Task: estimate the r2SCAN on r2SCAN+rVV10 geometries result for a C atom (bonded to 3 H and N; one of 3 alike) of intact adsorbed NMe3 on adsorbate-free Mo (110) facet (coverage 0.89 × 10¹⁴ cm⁻²).
Answer: Bader charge of C (ground state) 0.28 e, Bader charge of C (with the core hole, counting its charge) -0.81 e, adsorbate's gain of Bader electrons with the core hole (which overstates the charge transfer) 0.40 and range of the initial-state C 1s shifts over the like atoms (highest less lowest) 0.09 eV

Q: What does r2SCAN on r2SCAN+rVV10 geometries give for a C atom (bonded to 3 H and Si; one of 3 alike) of gaseous ethoxytrimethylsilane (SiMe3(OEt)) (isolated molecule)?
A: The Bader charge of C (ground state) is -0.68 e, the Bader charge of C (with the core hole, counting its charge) is -1.38 e and the range of the initial-state C 1s shifts over the like atoms (highest less lowest) is 0.06 eV.

Q: What does r2SCAN on r2SCAN+rVV10 geometries give for a C atom (in C4H11NSi; bonded to 3 H and C; one of 2 alike) of the adsorbed product of the step O-SiH2(NEt2)* + H → O-SiH(NEt2)* + H2 (earlier: SiH2(NEt2)2 binds at O-H and loses NEt2 as HNEt2) on (101) face of alpha-cristobalite SiO2 carrying 4.9 hydroxyls per square nanometre as single silanols (coverage 0.61 × 10¹⁴ cm⁻²) (remark: the product may have lower forms)?
A: The Bader charge of C (ground state) is 0.00 e, the Bader charge of C (with the core hole, counting its charge) is -1.09 e, the adsorbate's gain of Bader electrons with the core hole (which overstates the charge transfer) is 0.06 and the range of the initial-state C 1s shifts over the like atoms (highest less lowest) is 0.24 eV.

Q: What does r2SCAN on r2SCAN+rVV10 geometries give for a C atom (bonded to 3 H and C; one of 2 alike) of gaseous propane (C3H8) (gas phase, single molecule)?
A: The Bader charge of C (ground state) is 0.05 e and the Bader charge of C (with the core hole, counting its charge) is -1.12 e.

Q: What does r2SCAN on r2SCAN+rVV10 geometries give for a C atom (in C9H24NO3Si, which has no bond to the surface; bonded to 3 H and C; one of 3 alike) of reacted (3-aminopropyl)triethoxysilane (turned into C9H24NO3Si (with H from the slab, with no bond to the surface)) on Ru(0001) surface with a monolayer of hydrogen adsorbed at fcc hollow sites (coverage 0.63 × 10¹⁴ cm⁻²) (remark: other products may be lower; the hole is probably overscreened in this small cell)?
A: The Bader charge of C (with the core hole, counting its charge) is -1.11 e and the adsorbate's gain of Bader electrons with the core hole (which overstates the charge transfer) is 0.19.

Task: estimate the r2SCAN on r2SCAN+rVV10 geometries result for a C atom (bonded to H, C and N; 4.3 Å above the adsorbate-free surface's top heavy atom) of intact adsorbed imidazole on bare TiN(100) (coverage 0.86 per nm²) (remark: the hole is probably overscreened in this small cell; a charge-transfer final state, so the main line may lie higher).
Answer: Bader charge of C (with the core hole, counting its charge) -0.81 e and adsorbate's gain of Bader electrons with the core hole (which overstates the charge transfer) 0.96

Q: What does r2SCAN on r2SCAN+rVV10 geometries give for a C atom (in C8H24N4Ta; bonded to 3 H and N; one of 7 alike) of reacted Ta(NMe2)5 (split into C8H24N4Ta (on Si and Ti) and C2H6N (on Ti)) on bare C54-TiSi2(001) (coverage 0.64 per nm²) (remark: the thin slab distorts; the surface is metastable, as it has a lower form; other products may be lower)?
A: The Bader charge of C (ground state) is 0.35 e, the Bader charge of C (with the core hole, counting its charge) is -0.77 e, the adsorbate's gain of Bader electrons with the core hole (which overstates the charge transfer) is 0.57 and the range of the initial-state C 1s shifts over the like atoms (highest less lowest) is 0.66 eV.

Task: estimate the r2SCAN on r2SCAN+rVV10 geometries result for a C atom (bonded to 3 H and N; one of 4 alike) of intact adsorbed SiH2(NMe2)2 on a-Al2O3 (7.2 OH/nm²) (coverage 0.90 × 10¹⁴ cm⁻²) (remark: one small patch, and a learned potential made the glass; the surface is metastable, as it has a lower form).
Answer: Bader charge of C (ground state) 0.20 e, Bader charge of C (with the core hole, counting its charge) -0.80 e, adsorbate's gain of Bader electrons with the core hole (which overstates the charge transfer) 0.10 and range of the initial-state C 1s shifts over the like atoms (highest less lowest) 0.23 eV

Q: What does r2SCAN on r2SCAN+rVV10 geometries give for a C atom (bonded to 3 H and C) of intact adsorbed BuSH on adsorbate-free Cu (111) facet (coverage 1.14 × 10¹⁴ cm⁻²) (remark: the hole is probably overscreened in this small cell)?
A: The Bader charge of C (with the core hole, counting its charge) is -1.12 e and the adsorbate's gain of Bader electrons with the core hole (which overstates the charge transfer) is 0.36.

Q: What does r2SCAN on r2SCAN+rVV10 geometries give for a C atom (in C2F3O2; bonded to 2 O and C) of reacted CF3COOH (split into C2F3O2 (on Ir) and H (on O)) on (111) surface of iridium with 25% of its fcc hollows occupied by oxygen in a 2×2 superstructure (coverage 0.98 × 10¹⁴ cm⁻²) (remark: other products may be lower)?
A: The Bader charge of C (ground state) is 1.71 e, the Bader charge of C (with the core hole, counting its charge) is 0.49 e and the adsorbate's gain of Bader electrons with the core hole (which overstates the charge transfer) is 0.83.

Q: What does r2SCAN on r2SCAN+rVV10 geometries give for a C atom (bonded to H, N and 2 C; one of 2 alike) of intact adsorbed SiH3(NiPr2) on bare amorphous InGaZnO4 (coverage 0.86 per nm²) (remark: one small patch, and a learned potential made the glass; partly dissociated, with a bond stretched by over 18%; at best metastable, as a reacted form is lower; a bond of the surface opens)?
A: The Bader charge of C (ground state) is 0.32 e, the Bader charge of C (with the core hole, counting its charge) is -0.73 e, the adsorbate's gain of Bader electrons with the core hole (which overstates the charge transfer) is 0.16 and the range of the initial-state C 1s shifts over the like atoms (highest less lowest) is 0.10 eV.

Task: estimate the r2SCAN on r2SCAN+rVV10 geometries result for a C atom (bonded to 3 H and Zn; one of 2 alike) of intact adsorbed ZnMe2 on β-Si3N4(0001) (6.0 NH2/nm², 6.0 NH/nm²) (coverage 0.67 × 10¹⁴ cm⁻²).
Answer: Bader charge of C (ground state) -0.29 e, Bader charge of C (with the core hole, counting its charge) -1.18 e, adsorbate's gain of Bader electrons with the core hole (which overstates the charge transfer) 0.10 and range of the initial-state C 1s shifts over the like atoms (highest less lowest) 0.11 eV

Task: estimate the r2SCAN on r2SCAN+rVV10 geometries result for a C atom (bonded to 3 H and N; one of 6 alike) of intact adsorbed Sn(NMe2)4 on clean RuAl(110) surface (coverage 1.00 × 10¹⁴ cm⁻²) (remark: partly dissociated, with a bond stretched by over 18%; at best metastable, as a reacted form is lower).
Answer: Bader charge of C (ground state) 0.34 e, Bader charge of C (with the core hole, counting its charge) -0.76 e, adsorbate's gain of Bader electrons with the core hole (which overstates the charge transfer) 0.57 and range of the initial-state C 1s shifts over the like atoms (highest less lowest) 0.07 eV

Task: estimate the r2SCAN on r2SCAN+rVV10 geometries result for a C atom (in C3H7Cl2Si; bonded to 2 H, C and Si) of reacted Si(nPr)Cl3 (split into C3H7Cl2Si (on O) and Cl (on Hf)) on amorphous HfO2 with 6.7 OH per nm² (coverage 0.84 per nm²) (remark: one small patch, and a learned potential made the glass; other products may be lower).
Answer: Bader charge of C (ground state) -0.75 e, Bader charge of C (with the core hole, counting its charge) -1.42 e and adsorbate's gain of Bader electrons with the core hole (which overstates the charge transfer) 0.12

Task: estimate the r2SCAN meta-GGA result for P on C's site next to interstitial C in 4H-SiC (space group P63mc) (4H polytype, charge +1, on the C site with 4 Si at 1.89 Å).
Answer: Bader charge of C (one atom 0.9 Å from the defect's centre) -1.57 e, Bader charge of Si (one atom 1.9 Å from the defect's centre) 2.70 e, Bader charge of Si (one atom 2.2 Å from the defect's centre, the lower in value of 2 sorts there) 2.66 e, Bader charge of Si (one atom 2.2 Å from the defect's centre, the higher in value of 2 sorts there) 2.75 e, Bader charge of C (one atom 2.2 Å from the defect's centre) -1.91 e and Bader charge of Si (one atom 2.5 Å from the defect's centre) 2.65 e

Q: What does r2SCAN on r2SCAN+rVV10 geometries give for a C atom (bonded to 2 H and 2 C; C-C 1.53 Å; one of 4 alike) of gaseous (1,5-cyclooctadiene)(ethylcyclopentadienyl)iridium (Ir(EtCp)(cod)) (gas phase, single molecule)?
A: The Bader charge of C (ground state) is 0.08 e, the Bader charge of C (with the core hole, counting its charge) is -1.04 e and the range of the initial-state C 1s shifts over the like atoms (highest less lowest) is 0.06 eV.

Q: What does r2SCAN on r2SCAN+rVV10 geometries give for a C atom (in C2H5Zn; bonded to 3 H and C) of reacted ZnEt2 (split into C2H5Zn (on Ni and Si) and C2H5 (on Si)) on clean NiSi(010) (Pnma setting, b the shortest axis) (coverage 0.44 × 10¹⁴ cm⁻²) (remark: the thin slab distorts; the surface is metastable, as it has a lower form; other products may be lower)?
A: The Bader charge of C (ground state) is 0.01 e, the Bader charge of C (with the core hole, counting its charge) is -1.08 e and the adsorbate's gain of Bader electrons with the core hole (which overstates the charge transfer) is 0.45.

Q: What does r2SCAN on r2SCAN+rVV10 geometries give for a C atom (bonded to O and 2 C, and to W of the surface) of intact adsorbed acetone on adsorbate-free W (110) facet (coverage 0.88 × 10¹⁴ cm⁻²)?
A: The Bader charge of C (ground state) is 0.11 e, the Bader charge of C (with the core hole, counting its charge) is -0.69 e and the adsorbate's gain of Bader electrons with the core hole (which overstates the charge transfer) is 0.69.

Task: estimate the r2SCAN on r2SCAN+rVV10 geometries result for a C atom (in C2H4O; bonded to 3 H and C) of reacted MeCHO (inserted into a surface Si-Si bond) on Cl-covered Si(100)-p(2×1) with all dimers doubly occupied (one Cl per dimer Si) (coverage 0.85 × 10¹⁴ cm⁻²) (remark: other products may be lower).
Answer: Bader charge of C (ground state) 0.03 e, Bader charge of C (with the core hole, counting its charge) -1.11 e and adsorbate's gain of Bader electrons with the core hole (which overstates the charge transfer) 0.23

Q: What does r2SCAN on r2SCAN+rVV10 geometries give for a C atom (in CH3In; bonded to 3 H and In) of reacted InMe3 (split into CH3In (on N) and 2 × CH3 (on Al)) on clean AlN(10-10) surface (coverage 1.08 × 10¹⁴ cm⁻²) (remark: other products may be lower)?
A: The Bader charge of C (ground state) is -0.38 e, the Bader charge of C (with the core hole, counting its charge) is -1.21 e and the adsorbate's gain of Bader electrons with the core hole (which overstates the charge transfer) is 0.32.

Task: estimate the r2SCAN on r2SCAN+rVV10 geometries result for a C atom (bonded to O and Ni, and to Ni of the surface; one of 2 alike) of intact adsorbed Ni(CO)4 on clean NiAl(110) surface (coverage 1.08 × 10¹⁴ cm⁻²) (remark: partly dissociated, with a bond stretched by over 18%; at best metastable, as a reacted form is lower).
Answer: Bader charge of C (ground state) 0.80 e, Bader charge of C (with the core hole, counting its charge) 0.08 e and adsorbate's gain of Bader electrons with the core hole (which overstates the charge transfer) 1.09

Q: What does r2SCAN on r2SCAN+rVV10 geometries give for a C atom (bonded to H, 2 C and Mg, and to Rh of the surface) of intact adsorbed MgCp2 on bare Rh(111) (coverage 1.01 per nm²) (remark: partly dissociated, with a bond stretched by over 18%; at best metastable, as a reacted form is lower)?
A: The Bader charge of C (ground state) is -0.20 e, the Bader charge of C (with the core hole, counting its charge) is -1.25 e and the adsorbate's gain of Bader electrons with the core hole (which overstates the charge transfer) is 0.65.

Task: estimate the r2SCAN meta-GGA result for the V_O-C_O complex in beta-Ga2O3 (space group C2/m) (charge -2, on the O site with 3 Ga at 1.84 to 1.94 Å and the O site with 4 Ga at 1.87 to 2.07 Å, atom: C with 4 Ga at 1.87 to 1.96 Å, part of the defect).
Answer: Bader charge of C (ground state) -1.50 e